DFT results

| compound | space group | case | method | remark | result |
|---|---|---|---|---|---|
| LiMgAl4V6O16 | R3m | - | r²SCAN | the magnetic order is undecided | site magnetic moment (max.) 1.70 μB; μ0M 0.21 T; magnitude of the spin polarization at the Fermi level 100 %; energy gain of the FM state over the most stable alternative spin configuration -66 meV per magnetic atom |
| Mg5Tl2In12Si5Sb4P20 | C2 | - | r²SCAN | - | magnetic moment per atom 0.00 μB/atom |
| orthorhombic PtSi | Pnma | (011) surface, slab: large | r²SCAN | - | E_ads(H) from r2SCAN -0.81 eV |
| Fe₅Te₄ | I4/m, tetragonal | - | r²SCAN | - | D_calc 7.23 g/cm3; cohesive energy per atom 3.67 eV/atom; DOS(EF) 0.375 per eV per atom |
| Zr₃Fe₅Al | P6₃/mcm, hexagonal | - | r²SCAN | - | D_calc 7.07 g/cm3; energy above the lowest-energy combination of other phases 5 meV/atom; cohesive energy per atom 5.16 eV/atom; DOS(EF) 0.43 per eV per atom |
| RbGaSi₂S₆ | P1, triclinic | - | r²SCAN | - | shear modulus G 19 GPa; modulus of elasticity in tension 46 GPa |
| Ba₁₅Ca₈Mo₈O₄₈ | F4̄3m, cubic | - | r²SCAN | - | magnetic moment per atom 0.03 μB/atom |
| CeAl4 | I4/mmm | - | GGA-PBEsol | the magnetic order is undecided | site magnetic moment (max.) 0.59 μB; μ0M 0.00 T; magnitude of the spin polarization at the Fermi level 0.00 %; energy gain of the FM state over the most stable alternative spin configuration -2 meV per magnetic atom |
| Ni₃CuGaGe | P6̄m2, hexagonal | - | r²SCAN | - | D_calc 9.00 g/cm3; energy above the lowest-energy combination of other phases 98 meV/atom; cohesive energy per atom 4.27 eV/atom; DOS(EF) 0.50 per eV per atom |
| Rb₂MgIn₇ | P4̄m2, tetragonal | - | r²SCAN+rVV10 | - | calculated band gap Eg 0.00 eV |
| Pt₅Si₉ | P6₃/mmc, hexagonal | - | r²SCAN | - | magnetic moment per atom 0.00 μB/atom |
| NdTaO4 | C2/c | - | r²SCAN0 | 4f moments left out | magnetic moment per atom 0.00 μB/atom |
| MoSb2Te | P-1 | (101) surface | r²SCAN | - | surface formation energy 0.42 J/m² |
| Ruddlesden–Popper SrDy₂Al₂O₇(001) surface | - | - | HSE06, with the vacuum from r²SCAN | 4f levels left out | electron affinity (EA) from the HSE06 hybrid functional 0.30 eV; ionisation energy (IE) of the most stable crystal face calculated with HSE06 5.82 eV |
| Be₂BPN₄(010) surface | Pc, monoclinic | - | r²SCAN | - | surface formation energy 1.42 J/m² |
| MgCdTe2 | Pna21 | - | r²SCAN+rVV10 | - | bulk modulus 40 GPa |
| TiSn₄O₆ | P4̄2₁c, tetragonal | - | r²SCAN | - | shear modulus G 17 GPa; modulus of elasticity in tension 44 GPa |
| La₁₂Bi₃PdSe₈ | C2/m, monoclinic | - | r²SCAN+rVV10 | - | shear modulus G 33 GPa; modulus of elasticity in tension 86 GPa |
| ordered BeSn₀.₅Si₀.₅As₂(116) surface | I4̄, tetragonal | - | r²SCAN | - | surface formation energy 1.00 J/m² |
| Sc₂ZrGe₃ | Cmcm, orthorhombic | - | r²SCAN | - | magnetic moment per atom 0.00 μB/atom |
| Lu₃SeS | P4/nmm, tetragonal | - | r²SCAN+D4 | - | calculated band gap Eg 0.00 eV |
| PdSeO4 | C2/c | - | r²SCAN+rVV10 | - | D_calc 4.92 g/cm3; energy above the lowest-energy combination of other phases 96 meV/atom; cohesive energy per atom 3.67 eV/atom |
| LiGdMg₁₄Se₁₆ | I4/mmm, tetragonal | - | r²SCAN | - | ΔHf -1.36 eV/atom |
| ScIr₃Sn₂ | P6/mmm, hexagonal | Heᵢ | r²SCAN | - | binding energy of a single interstitial He atom -0.47 eV; effective volume of one added helium atom 0.8 Å^3; total magnetic moment of the cell with one extra He atom relative to the pristine cell 0.00 μB |
| Ir₃Pt₁₉Cu₂Si₁₂(113) surface | P4̄2m, tetragonal | - | RPBE | - | ΔE_C (RPBE) 3.04 eV |
| ZrGa₃(213) surface | I4/mmm, tetragonal | - | r²SCAN | - | surface formation energy 1.40 J/m² |
| AcO | P-3m1 | - | r²SCAN+rVV10 | - | D_calc 9.07 g/cm3; energy above the lowest-energy combination of other phases 74 meV/atom; cohesive energy per atom 6.32 eV/atom |
| thallium lead trichloride (TlPbCl₃) | Pnma, orthorhombic | - | r²SCAN | - | ΔHf -1.31 eV/atom |
| Rh5AgSn2 | Cmmm | - | r²SCAN | - | ΔHf -0.23 eV/atom |
| ordered BeSn₀.₅Si₀.₅P₂(001) surface | I4̄, tetragonal | - | r²SCAN | - | surface formation energy 1.21 J/m² |
| Mg₈Mo₁₆PoO₅₅ | P1, triclinic | - | HSE | - | magnetic moment per atom 0.00 μB/atom |
| Ir₁₂Ga₁₂Ge₁₆H | R3̄m, rhombohedral | no spin | r²SCAN | - | ΔHf -0.37 eV/atom |